| Compound | Space group | Case | Method | Remark | Result |
|---|---|---|---|---|---|
| ZnAu2CuMg2Sc2(100) surface | P-4m2, No. 115 | terminated by ScMgCuAu over ScMgAuZn and, on the other side, terminated by ScMgAuZn over ScMgCuAu | r2SCAN meta-GGA | - | average surface energy 1.22 J m⁻²; mean direction-averaged surface stress (tensile positive) 1.0 N/m |
| Zn3CdSe4 | P-43m, No. 215 | neutral Cd monovacancy (V(Cd)), Cd-rich limit | r2SCAN meta-GGA | - | formation energy before relaxation 3.95 eV; change in total magnetic moment 0.0 μB |
| monoclinic HfO2 | - | Fe diffusing interstitially, neutral charge state, unpaired electrons: 2 | HSE06 hybrid DFT | this method missed its lab check | diffusion barrier in the (1 0 0) plane 2.48 eV |
| KCu4AsS4 | P21 | Co on As's site, in the growth that favours it most | r2SCAN with HSE06 band edges | further charges may be stable | defect formation energy at the valence band maximum (q = 0) 1.60 eV; defect formation energy at the valence band maximum (q = -1) 2.76 eV; defect formation energy at the valence band maximum (q = -2) 4.81 eV |
| HgMgSi2P4 | I-4, No. 82 | La at the Hg position (La(Hg)) | r2SCAN with HSE06 band edges | - | unpaired-electron count n_unp at a net charge of +1 0.00; unpaired-electron count n_unp at a net charge of 0 1 |
| Fe3Y4B6(110) surface | C2/m, No. 12 | terminated by a half-occupied layer of B over Y, Y, 2 B and Fe | r2SCAN meta-GGA | - | μ_loc (topmost Fe atoms) 2.17 μB |
| CdMgTe2 | P3m1, No. 156 | Cd interstitial (Cd(i)) | r2SCAN+rVV10 with HSE06 band edges | further charges may be stable | FWHM at 300 K of the luminescence from hole capture by a centre of charge 0 0.29 eV |
| hcp Ru | P63/mmc | dilute Co solute | r2SCAN meta-GGA | it replaces Ru | impurity solution energy relative to its pure element 0.62 eV; enthalpy of dissolution per solute atom at saturation 0.62 eV; volume change -2.3 Å³ per solute atom; μ_solute 1.6 μB |
| schafarzikite-type MgSb2O4 | - | Mg interstitial (Mg(i)) | r2SCAN with HSE06 band edges | further charges may be stable | (2+/1+) defect level above the top of the valence band 1.95 eV; (2+/1+) defect level below the bottom of the conduction band 1.47 eV |
| Er-124 (Cu4ErBa2O8) | - | (110) face, terminated by CuO over O | r2SCAN meta-GGA | - | isotropic surface stress f (tensile positive) 2.5 N/m |
| argutite (GeO2) | - | vacancy-Sb pair (V(Ge)–Sb(Ge)) | HSE06 hybrid DFT | the host may rearrange around Sb_Ge–v_Ge(+1) | spin magnetic moment in the +1 charge state 0 μB |
| WSr3N4 | Pmn21, No. 31 | W on the Sr site (W(Sr)), crystallographic site 4b, atomic coordinates (0.24, 0.33, 0.5) | r2SCAN with HSE06 band edges | - | zero-phonon line for electron capture in charge state +3 1.75 eV; Franck-Condon shift dFC for capture of an electron by a center of charge +3 0.83 eV; mean phonon energy Eph for capture of an electron by the +3 charge state 30 meV; classical barrier height Eb for radiationless electron capture at defect charge +3 0.26 eV; PL peak position for radiative electron capture by the +3 charge state 0.93 eV; free-to-bound emission linewidth at 300 K (electron capture in charge state +3) 0.51 eV |
| α-AlF3 | R-3c | interstitial Al, in the growth that favours it most | r2SCAN with HSE06 band edges | further charges may be stable | defect formation energy at the valence band maximum (q = +3) -13.91 eV; defect formation energy at the valence band maximum (q = +2) -7.69 eV; defect formation energy at the valence band maximum (q = +1) -1.36 eV; defect formation energy at the valence band maximum (q = 0) 8.11 eV; defect formation energy at the valence band maximum (q = -1) 17.50 eV |
| pyrochlore Pt2Bi2O7(111) surface | - | terminated by 3 O over BiPt3 | r2SCAN meta-GGA | - | electron work function 4.9 eV |
| B11 ZrAg | P4/nmm | (101) surface, ending in half a plane of Zr over Zr and, on the other side, ending in half a plane of Zr over Ag | r2SCAN meta-GGA | - | average surface energy 1.78 J m⁻²; mean direction-averaged surface stress (tensile positive) 1.8 N/m |
| zinc-blende SiGe | - | vacancy-B pair (V(Si)–B(Si)), alloy in an ordered configuration | HSE06 hybrid DFT | B_Si–v_Si can rearrange into a lower defect; B_Si(-1) can rearrange into a lower defect | pairing energy (B(Si)¹⁻ + V(Si)¹⁺ -> (B(Si)-V(Si))⁰, positive if bound) 0.45 eV; pairing energy (B(Si)¹⁻ + V(Si)⁰ -> (B(Si)-V(Si))¹⁻, positive if bound) 0.20 eV; pairing energy (B(Si)¹⁻ + V(Si)¹⁻ -> (B(Si)-V(Si))²⁻, positive if bound) -0.26 eV |